Calculated properties

At the PET-OMat-S (machine-learned potential) level, trigonal GaAl$_{5}$Sb$_{3}$As$_{3}$ (P3m1, #156) shows a lowest q = 0 optical phonon frequency ν$_{opt}$ (minus sign if imaginary) of 35.66 1/cm.
According to rVV10, Hf3TaSe7Te (P3m1) (+3% uniaxial strain along [0001]) has a mean ε$_{trans}$ of -0.268 %.